DFT results

- LaIr4Si2 (space group P42/mnm): r²SCAN Bader volume averaged over La sites 18.7 Å3, Bader volume averaged over Ir sites 18.3 Å3, Bader volume averaged over Si sites 11.0 Å3
- V4O9 (space group C2/m): HSE calculated smallest valence-to-conduction band separation at the same k-point 2.50 eV
- CdH2SCl2 (space group Cmc21): r²SCAN+rVV10 conduction-band density-of-states effective mass 0.44 m_e, conduction band effective density of states Nc at 300 K 7.3e+18 cm^-3, ΔE to next CB 1.14 eV, effective mass of a hole (m*h) 2.9 m_e, valence-band density-of-states effective mass 4.9 m_e, effective valence band density of states (300 K) 2.7e+20 cm^-3
- CsK2MgF5 (space group Immm): r²SCAN dNN(Mg–F) 2.01 angstrom, dNN(K–F) 2.62 angstrom, dNN(Cs–F) 3.08 angstrom
- Na2Tl2OBr2 (space group I4/mmm): r²SCAN+rVV10 shifted to the HSE06 gap ordinary index no at 589 nm (E ⊥ c) 2.15, c-axis refractive index at 589 nm 2.27
- La6InSn (space group P4/mmm): r²SCAN magnitude of ms(La) with SOC 0.34 Bohr magnetons, total spin moment M_spin with spin–orbit coupling (SOC) 3.12 μB per formula unit
- VNi14Ga (space group P4/mmm): r²SCAN electronic density of states at the Fermi level N(EF) 1.07 per eV per atom
- ordered Hf0.5Ti0.5Rh (space group Cmcm): r²SCAN formation energy per atom -0.8 eV per atom
- Ca2NiN2 (space group I4/mmm): r²SCAN shifted to the HSE06 gap ordinary index no at 589 nm (E ⊥ c) 2.40, c-axis refractive index at 589 nm 3.11
- Y3CoIn3Si2 (space group P-62m): r²SCAN principal component of the electric field gradient at the yttrium site 1.43 ×10²¹ V/m², asymmetry parameter of the electric field gradient at Y 0.84, principal component of the electric field gradient at the cobalt site 5.63 ×10²¹ V/m², asymmetry parameter of the electric field gradient at Co 0.00, Co NQCC (absolute value) 57.2 MHz, highest pure quadrupole resonance frequency of cobalt 12.3 MHz
- LaPt2B2C (space group I4/mmm): r²SCAN electronic density of states at the Fermi level N(EF) 0.34 per eV per atom
- CsSbBrF3 (space group P-1): r²SCAN shifted to the HSE06 gap direct absorption onset at α = 1 μm⁻¹ 5.05 eV, calculated optical absorption onset relative to Eg 0.16 eV, direct absorption onset at α = 10 μm⁻¹ 5.14 eV, coefficient of direct absorption for 589 nm light 0.00 per μm, maximum theoretical PV efficiency for a 0.5-micrometer-thick absorber (direct absorption only) 0.0 %